Calculated properties

Cr1 O6 Pt1 Ti1 (#102)
functional: r2SCAN meta-GGA
shear modulus: 99.7 GPa
elastic modulus: 264 GPa
Poisson ratio: 0.32
theoretical density: 7.03 g/cm3
inverse volume compressibility: 246 GPa
universal anisotropic index: 2.3

C1 N1 Ti1 Zr1 (#160)
functional: r2SCAN meta-GGA
R at λ = 450 nm: 33 %
R at λ = 550 nm: 24 %
R at λ = 633 nm: 22 %
R at λ = 650 nm: 24 %

CaRuSn2 (Cmcm)
functional: r2SCAN meta-GGA
unsigned quadrupole coupling constant (QCC) of Ru: 21.6 MHz
highest nuclear quadrupole resonance frequency of ruthenium: 6.37 MHz
electric field gradient Vzz at Sn: 16.6 ×10²¹ V/m²
(Vxx − Vyy)/Vzz at the Sn site: 0.17

Zr2Pd4Zn3 (C2/m)
functional: r2SCAN meta-GGA
volume-normalized absorption cross section of a small nanosphere in water (400–700 nm): 14 μm²/μm³
volume-normalized absorption cross section of a small nanosphere in water (700–1350 nm): 4.5 μm²/μm³

Al3 Hf2 Zn1 (#194)
functional: r2SCAN meta-GGA
intraband plasma frequency: 2.90 eV
r.m.s. Fermi speed: 3.40 ×10⁵ m/s
ρ·λ: 21.9 ×10⁻¹⁶ Ω m²
ωp,min: 2.63 eV
maximum plasma energy ħω_p: 3.37 eV
best-axis ρλ: 18.6 ×10⁻¹⁶ Ω m²

C13H13BrO3S (P-1)
functional: r2SCAN+rVV10
occupation n_2p per C atom: 2.7
occupied C 2p band centre relative to the VBM: -5.02 eV
occupation n_1s per H atom: 0.6
occupied H 1s band centre relative to the VBM: -5.26 eV
occupation n_2p per O atom: 4.5
occupied O 2p band centre relative to the VBM: -5.08 eV

Mg3Pd4Ag (R-3m)
functional: r2SCAN meta-GGA
R at λ = 450 nm: 55 %
R at λ = 550 nm: 60 %
R at λ = 633 nm: 61 %
R at λ = 650 nm: 63 %

Ga2 Rh5 Y2 Zn1 (#127)
functional: r2SCAN meta-GGA
hyperbolic bandwidth: 0.00 eV
interband ε2 averaged over 800–2500 nm: 29

CrFe5Rh6 (Immm)
functional: r2SCAN meta-GGA
formation energy from the elements: -0.2 eV per atom

tetragonal zirconium oxysulfide (#129)
functional: r2SCAN meta-GGA
me*: 0.44 m₀

Tl3CmS3 (#11)
functional: r2SCAN+rVV10
a-axis hole effective mass: 0.32 m₀
mh* along b: 0.45 m₀

C12H16Br2CuN4O2 (P-1)
functional: r2SCAN+rVV10
VB1–VB2 splitting in the spin channel of the VBM: 0.13 eV

Sc3AgAu (Cmcm)
functional: r2SCAN meta-GGA
Sc–Ag nearest-neighbor distance: 2.89 Å
Sc–Au nearest-neighbor distance: 2.93 Å

As2 Ca1 Mn2 (#139)
functional: r2SCAN shifted to the HSE06 gap
refractive index for 589 nm light polarised normal to the c axis: 3.75
refractive index along the c axis at 589 nm: 4.47

Au2 Cs2 P2 S6 (#12)
functional: r2SCAN+rVV10
m*_DOS (electrons): 0.69 m₀
conduction-band effective DOS at 300 K: 1.4e+19 cm^-3
ΔE to next CB: 0.60 eV
hole effective mass mp*: 1.6 m₀
m*_DOS,h: 2.0 m₀
300 K effective density of valence-band states NV: 7e+19 cm^-3

Cu1 Ga1 Pt1 (#12)
functional: r2SCAN meta-GGA
volume-normalized absorption cross section of a small nanosphere in water (400–700 nm): 22 μm²/μm³
volume-normalized absorption cross section of a small nanosphere in water (700–1350 nm): 4.1 μm²/μm³

Bi1 Ca2 Ir1 O8 (#65)
functional: HSE06 hybrid DFT
theoretical band gap: 1.2 eV

UO2Br2·3H2O (#14)
functional: r2SCAN+rVV10 shifted to the HSE06 gap
photon energy at which the direct absorption coefficient reaches 1 μm⁻¹: 3.37 eV
theoretical onset energy in excess of the band gap Eg: 0.01 eV
photon energy at which the direct absorption coefficient reaches 10 μm⁻¹: 3.50 eV
direct absorption coefficient at 589 nm: 0.00 per μm
ideal solar cell efficiency η (thickness L = 0.5 μm, direct absorption): 1.8 %

Ac6MnSi2S14 (P3)
functional: r2SCAN+rVV10
me*: 0.95 m₀

Hf5P6 (C2/m)
functional: r2SCAN meta-GGA
DOS at the Fermi level (SOC included): 0.29 per eV per atom
cohesive energy including spin-orbit coupling: 5.88 eV per atom

Cr1 Ir3 Y2 (#166)
functional: r2SCAN meta-GGA
magnitude of ms(Cr) with SOC: 2.46 μB

Bi3 La8 Sb3 (#5)
functional: r2SCAN+rVV10
La–Sb nearest-neighbor distance: 3.21 Å
La–Bi nearest-neighbor distance: 3.27 Å

Ga1 In1 O6 Zn3 (#160)
functional: r2SCAN meta-GGA
occupation n_4s per Ga atom: 0.5
occupied Ga 4s band centre relative to the VBM: -6.59 eV
occupation n_4p per Ga atom: 0.7
occupied Ga 4p band centre relative to the VBM: -4.55 eV
occupation n_2p per O atom: 5.2
occupied O 2p band centre relative to the VBM: -2.87 eV

Cu3 Nb2 O8 (#2)
functional: r2SCAN meta-GGA
VB1–VB2 splitting in the spin channel of the VBM: 0.07 eV